First-principles data

- RbFeSiO4 (P63): r2SCAN+U shear modulus 29 GPa, Young's modulus 75 GPa
- lithium manganese oxide Li5Mn7O16 (Pnnm): r2SCAN+U shear modulus 70 GPa, Young's modulus 178 GPa
- indium(II) sulfide (Pnnm): r2SCAN meta-GGA shear modulus 19 GPa, Young's modulus 47 GPa
- vanadium boride VB4 (Pnnm): r2SCAN meta-GGA shear modulus 244.3 GPa, Young's modulus 542 GPa
- BaMgTiTe4 (I-4): r2SCAN meta-GGA shear modulus 10 GPa, Young's modulus 25 GPa
- zinc cobalt sulfide ZnCo3S8 (P63/mmc): r2SCAN meta-GGA shear modulus 41 GPa, Young's modulus 108 GPa
- cesium iron oxide CsFe2O4 (P6322): r2SCAN+U shear modulus 18 GPa, Young's modulus 48 GPa
- potassium niobium oxide K2Nb4O11 (P1): DFT (PBEsol) shear modulus 62 GPa, Young's modulus 161 GPa
- monoclinic barium bismuth oxide (C2/m): r2SCAN meta-GGA shear modulus 46 GPa, Young's modulus 122 GPa
- V3Si4O10F2 (C2/m): r2SCAN+rVV10 shear modulus 26 GPa, Young's modulus 67 GPa
- lutetium cobalt chromium oxide LuCo3Cr4O12 (Im-3): r2SCAN meta-GGA shear modulus 101 GPa, Young's modulus 265 GPa
- intermetallic Co5Ni2In11 (P1): DFT-LDA shear modulus 42 GPa, Young's modulus 112 GPa